Simulation summary

We ran ωB97M-V without VV10//ωB97X-D3(BJ) on gaseous AlH2(SiMe3) (name: dihydrido(trimethylsilyl)aluminium) and found that its permanent electric dipole moment is 1.12 D.
When gaseous Mo(CH2CHCHCH2)3 is calculated with PBE0-D3(BJ), the dipole moment (magnitude) is 0.48 D, the ε_HOMO is -5.43 eV, the computed energy gap between the HOMO and LUMO is 4.52 eV, the zero-point vibrational energy is 697.9 kJ mol⁻¹ and the standard absolute entropy, 298 K is 454 J/(mol K).
When gaseous Cu(acac)(NH3) (acac: acetylacetonato) is calculated with PBE0-D3(BJ), the permanent electric dipole moment is 3.82 D, the ε_HOMO is -5.03 eV, the computed HOMO/LUMO gap, ΔEH-L is 4.25 eV, the ZPVE is 396.7 kJ mol⁻¹, the S⦵(298 K) is 454 J/(mol K) and the harmonic IR peak position of the most intense band is 1662 1/cm.
When gaseous Ti(NMe2)(OH)3 (name: (dimethylamido)trihydroxotitanium) is calculated with ωB97M-V without VV10//ωB97X-D3(BJ), the permanent electric dipole moment is 1.35 D.
We ran PBE0-D3(BJ) on gaseous Ir(C5Me5)(C2H4)2 and found that its permanent electric dipole moment is 2.80 D, its ε_HOMO is -5.43 eV, its computed HOMO/LUMO gap, ΔEH-L is 5.14 eV, its ZPVE is 872.1 kJ mol⁻¹, its S⦵(298 K) is 577 J/(mol K) and its harmonic IR peak position of the most intense band is 3041 1/cm.
When gaseous TiH(OtBu)3 is calculated with PBE0-D3(BJ), the permanent electric dipole moment is 3.20 D, the ε_HOMO is -7.60 eV, the computed HOMO/LUMO gap, ΔEH-L is 7.04 eV, the ZPVE is 1008.2 kJ mol⁻¹, the S⦵(298 K) is 643 J/(mol K) and the harmonic IR peak position of the most intense band is 1059 1/cm.
We ran ωB97M-V without VV10//ωB97X-D3(BJ) on gaseous Si(OMe)2(OiPr) (name: isopropoxodimethoxosilicon) and found that its permanent electric dipole moment is 0.48 D.
When gaseous Si(SH)3 (name: tris(sulfanyl)silicon) is calculated with ωB97M-V without VV10//ωB97X-D3(BJ), the permanent electric dipole moment is 1.46 D.